Computed values

## cleavage of Si₃H₈* into SiH₃SiH₂SiH₂* and H* on NiSi(111) with Ni/Si termination and 1.9 preadsorbed EtCp per nm², 1.54 nm² surface supercell
harmonic transition-state theory on optB88-vdW//rev-vdW-DF2 results
remark: the same calculation in rev-vdW-DF2 missed its lab check on clean surfaces' barriers; a lower path, on which other bonds change too, may exist
log₁₀ of the forward rate constant kf (s⁻¹) at 200 °C: 5.0
log₁₀ of the forward rate constant kf (s⁻¹) at 300 °C: 6.3
log₁₀ of the forward rate constant kf (s⁻¹) at 400 °C: 7.2
log10 of the backward rate constant in site⁻¹ s⁻¹ at 300 °C and unit coverages: -4.9
log10 of the reactive uptake coefficient at 300 °C, excluding site blocking by the layer: -5.8

## bare monoclinic HfO2(001), Si atom (bonded to N and 3 C; Si-N 1.75 Å, Si-C 1.86 to 1.88 Å) of intact adsorbed SiMe3(NHSiMe3), coverage 0.95 per nm²
HSE06 ΔSCF on r²SCAN+rVV10 geometries results
remark: not checked against measurements; the surface is metastable, as it has a lower form; at best metastable, as a reacted form is lower; a bond of the surface opens
Si 2p3/2 core-level shift relative to Si bonded to N and 3 C in gas-phase SiMe3(NHSiMe3): -0.07 eV

## 4H-SiC (space group P63mc), Al on Si's site next to C on Si's site, in its lowest form at each charge
HSE06 results
remark: not checked against measurements
lowest eigenvalue of the elastic dipole tensor in charge state 0 (positive for lattice expansion): -12.6 eV
median of the three elastic dipole tensor eigenvalues for the defect with charge 0 (positive when the crystal tends to expand): -8.3 eV
maximum eigenvalue of the elastic dipole tensor Pij for q = 0 (positive = expansive): -6.6 eV

## Si-O bond cleavage in Si(OH)F₂-OH by HF₂⁻ in aqueous solution, microsolvated by 3 extra waters, 1 mol/L etchant, associative route
ωB97M-V/SMD//B3LYP-D4 results
remark: this method missed its lab check
electronic energy of the second transition state (2 hydrogen transfers) with respect to the isolated reactants: -43.2 kJ/mol
electronic energy change from the isolated reactants to intermediate 3 (adduct): -64.2 kJ/mol

## Si-Ge bond breaking by HF(aq) plus H₃O⁺(aq) in SiGe modeled as a SiH(GeH₃)(OH)-GeH₃ cluster, 1 M pre-complexed etchant, +3 explicit H2O, associative route
ωB97M-V/SMD//B3LYP-D4 results
remark: this method missed its lab check
reactant complex (RC) electronic energy relative to infinitely separated reactants: -41.3 kJ/mol
electronic energy of TS1 (Si–F bond formation and 2 H transfers) relative to the separated reactants: -14.2 kJ/mol
E_elec rel. to isolated reactants (INT, adduct): -52.0 kJ/mol
E_elec of transition state TS2 (Si–Ge cleavage with 2-fold H transfer) relative to the sum of the isolated reactant energies: 21.4 kJ/mol
electronic energy of the product complex relative to the isolated reactants: -141.1 kJ/mol

## initially clean hexagonal La₂O₃(0001) slab in which 5.8 O nm⁻² have each been replaced by 2 Br, surface unit cell of 1.20 nm²
r²SCAN+rVV10 results
remark: a rebuilt layer, which a real surface needn't reach
ΔE_vac vs. the unmodified surface (referenced to the potential deep in the slab): 1.57 eV

## Mo(PhEt)2 adsorbed on Mo(110) precovered with 4.6 NH per nm², 1.75 nm² cell, PhEt: ethylbenzene
rev-vdW-DF2 results
remark: this method missed its lab check on clean surfaces
E_ads (negative if bound): -1.40 eV
adsorption energy penalty vs. the clean surface (positive = weaker binding): 0.80 eV

## pristine AlN(10-10), C atom (in C2H5Zn; bonded to 2 H, C and Zn) of the adsorbed product of the step ZnEt2 → ZnEt* + Et*, coverage = 1.08/nm2
PBEsol ΔSCF on r²SCAN+rVV10 geometries results
remark: not checked against measurements; the product may have lower forms
carbon 1s core-level binding energy shift relative to C with 2 H, C and Zn neighbours in gaseous diethylzinc: -0.28 eV